First-principles data

- dysprosium ruthenium silicide (DyRu₂Si₂) in I4/mmm, interstitial H atom: DFT-r2SCAN (remark: 4f moments left out) binding energy Eb of one inserted H atom -0.08 eV, effective volume of one added hydrogen atom 1.9 Å^3, change in total magnetic moment of the cell on adding one H atom 0.00 μB
- LaPd intermetallic in Cmcm, interstitial H atom: DFT-PBE binding energy Eb of one inserted H atom 0.45 eV, effective volume of one added hydrogen atom 0.8 Å^3, change in total magnetic moment of the cell on adding one H atom 0.00 μB
- Y5Pd2Bi in I4/mcm, interstitial H: DFT-r2SCAN binding energy Eb of one inserted H atom 1.09 eV, effective volume of one added hydrogen atom 0.6 Å^3, change in total magnetic moment of the cell on adding one H atom 0.00 μB
- Ta3Ge4Si2 in C222, interstitial H: DFT-r2SCAN binding energy Eb of one inserted H atom -0.96 eV, effective volume of one added hydrogen atom 3.7 Å^3, change in total magnetic moment of the cell on adding one H atom 0.00 μB
- HfCoGa₅ intermetallic in P4/mmm, interstitial H atom: BEEF-vdW binding energy Eb of one inserted H atom -1.01 eV, effective volume of one added hydrogen atom 4.3 Å^3, change in total magnetic moment of the cell on adding one H atom 0.00 μB
- scandium nickel silicide (ScNi₂Si₂) in I4/mmm, interstitial H atom: DFT-r2SCAN binding energy Eb of one inserted H atom -0.43 eV, effective volume of one added hydrogen atom 1.9 Å^3, change in total magnetic moment of the cell on adding one H atom 0.00 μB
- lutetium iron silicide (LuFe₂Si₂) in I4/mmm, interstitial H atom: DFT-r2SCAN binding energy Eb of one inserted H atom -0.55 eV, effective volume of one added hydrogen atom 1.9 Å^3, change in total magnetic moment of the cell on adding one H atom -0.04 μB
- L21 Co₂GaHf, interstitial H atom: DFT-r2SCAN binding energy Eb of one inserted H atom -0.45 eV, effective volume of one added hydrogen atom 3.6 Å^3, change in total magnetic moment of the cell on adding one H atom 0.03 μB
- calcium palladium germanide (Ca₅Pd₂Ge) in I4/mcm, interstitial H atom: DFT-r2SCAN binding energy Eb of one inserted H atom 1.01 eV, effective volume of one added hydrogen atom -3.8 Å^3, change in total magnetic moment of the cell on adding one H atom -0.36 μB
- tantalum beryllium boride (Ta₃BeB₅) in P6̄2m, interstitial H atom: DFT-r2SCAN binding energy Eb of one inserted H atom -1.74 eV, effective volume of one added hydrogen atom 2.4 Å^3, change in total magnetic moment of the cell on adding one H atom 0.00 μB
- TbThAl6 in P-6m2, interstitial H: DFT-r2SCAN (remark: 4f moments left out) binding energy Eb of one inserted H atom -0.28 eV, effective volume of one added hydrogen atom 1.1 Å^3, change in total magnetic moment of the cell on adding one H atom 0.00 μB
- terbium rhodium germanide (Tb₂Rh₃Ge₅) in Ibam, interstitial H atom: DFT-r2SCAN (remark: 4f moments left out) binding energy Eb of one inserted H atom -0.29 eV, effective volume of one added hydrogen atom 3.6 Å^3, change in total magnetic moment of the cell on adding one H atom 0.31 μB